crystal & space group & theory & result \\
\hline
NaZnAsO$_4$·2H$_2$O & P-1 & r2SCAN meta-GGA & electron DOS effective mass 0.47 m_e; N$_c$ at 300 K 8.2e+18 per cm³; splitting between the lowest and second-lowest conduction bands 2.27 eV; m$_h$* 17 m_e; density of states effective mass of holes 15 m_e; effective density of states in the valence band at 300 K 1.5e+21 per cm³ \\
Tl$_2$Sn$_2$S$_5$ & C2/c & r2SCAN + spin-orbit coupling & spin-orbit-induced spin splitting in the valence band 0.00 meV; VB spin-splitting coefficient α 0.00 eV Å; spin splitting of the conduction band 0.00 meV; spin-splitting coefficient α$_{CB}$ 0.00 eV Å \\
Hf$_2$Ga$_2$Al & C2/m & r2SCAN meta-GGA & absorption cross section per unit volume of a small sphere in water from 400 to 700 nm 12 μm²/μm³; absorption cross section per unit volume of a small sphere in water from 700 to 1350 nm 5.2 μm²/μm³ \\
MnCo$_3$As$_4$ & P2/m & r2SCAN meta-GGA & average Bader volume per Mn atom 10.9 Å^3; average Bader volume per Co atom 10.9 Å^3; average Bader volume per As atom 18.3 Å^3 \\
Au$_2$Al$_2$Bi & I4/mmm & r2SCAN meta-GGA & formation energy -0.22 eV atom⁻¹ \\
CaAlB$_{14}$ & Imma & r2SCAN meta-GGA & Al quadrupolar coupling constant C$_Q$ (absolute value) 13.8 MHz; position of the highest-frequency peak in the aluminum NQR spectrum 3.75 MHz \\
YPdSn & P-62m & r2SCAN meta-GGA & nearest-neighbour Pd–Sn distance 2.79 angstrom; nearest-neighbour Y–Sn distance 3.07 angstrom \\
Nb$_4$FeGa & P4/mcc & r2SCAN meta-GGA & logarithmic volume derivative of the magnetic moment 2.39; bulk modulus 174 GPa \\